Simulation summary

According to rev-vdW-DF2//r2SCAN+rVV10, the reaction Ru(tmm)(CO)3 → Ru(tmm)(CO)2* + CO* (Ru(tmm)(CO)3 = tricarbonyl(trimethylenemethane)ruthenium) at a full inhibitor layer of pivalic acid (bound by tBuCOOH → C5H9O2* + ½ H2; 3.4 per nm²), less one molecule per cell, on bare Cu(111) slab (cell footprint 1.48 nm²) (remark: not checked against measurements; the inhibitors move aside, over an unknown barrier) has a reaction energy (from the separated reactants to the adsorbed products) of -0.56 eV.
According to HSE06-D3(BJ)//r2SCAN+rVV10, the reaction NH2* + BuSH → SBu* + NH3 (BuSH = butanethiol) on amorphous Si₂N₂O surface model with NH₂, OH and NH groups at respective areal densities of 1.7, 3.4 and 3.4 nm⁻² (cell footprint 1.18 nm²) (remark: r2SCAN+rVV10 missed its lab check on barriers; its edge-sharing tetrahedra may be unusually reactive; one patch of a glass that a learned potential made; the slab has a lower form) has an activation barrier (from the adsorbed state) of 1.12 eV and a transition-state energy (relative to the separated reactants) of 0.31 eV.
At the r2SCAN-D4//ωB97X-D3(BJ) level, the gas-phase dissociative ionization e⁻ + Hf(CH2SiMe3)Cl3 → Hf(CH2SiMe3)Cl2 + Cl⁺ + 2 e⁻ (remark: not checked against measurements) shows a thermochemical threshold energy at 0 K of 18.43 eV.
At the r2SCAN+rVV10 level, the etch reaction MgO(s) + 2 HCl(g) + NH3(g) → MgCl2(NH3)(g) + H2O(g) of MgO bulk phase (Fm-3m) shows an overall reaction energy per atom removed of 0.19 eV.
At the HSE06 on r2SCAN geometries level, an O atom (bonded to 2 In and 1 Ga; to 2 In and 2 Ga without the defect; 2.73 Å from the defect) at interstitial H (charge -1; as a hydroxyl; nearest metals Ga at 2.4 Å, Ga at 2.4 Å, In at 2.5 Å, In at 2.6 Å and Ga at 3.0 Å) in indium gallium oxide (amorphous, 1 In per 5 Ga) (remark: such values missed their lab check; a learned potential made the glass; metals trap two of the electrons, and in HSE06 such forms are almost never as stable as charge +1) shows a quadrupole coupling C_Q of ¹⁷O of 4.96 MHz.
At the r2SCAN+rVV10 level, tetragonal (P42/nmc) ZrO2 with uncompensated vacancies on 1.56% of the O sites (clamped to the polar phase's (001) plane at -2% biaxial strain, in its own lowest orientation, Zr32O63 cell) (remark: this method missed its lab check) shows a mean static permittivity (at fixed strain) of 39.2, a static permittivity normal to the film (at fixed strain, with its fourfold axis in the film's plane) of 53.4, a lowest principal static permittivity (at fixed strain) of 18.4, a middle principal static permittivity (at fixed strain) of 45.7 and a highest principal static permittivity (at fixed strain) of 53.4.
At the r²SCAN level, the Σ19 (116)[1-10] symmetric tilt grain boundary in rock-salt TiN (remark: not checked against measurements) shows a work of separation of 1.72 J/m².
At the scalar-relativistic PBE0 level, a pair of neutral Y and Rh atoms in vacuum (lowest state identified, atoms colliding head-on, vs. initial relative kinetic energy) (remark: not checked against measurements) shows a distance of closest approach (at 1000 eV) of 0.670 Å and a distance of closest approach (at 3000 eV) of 0.4749 Å.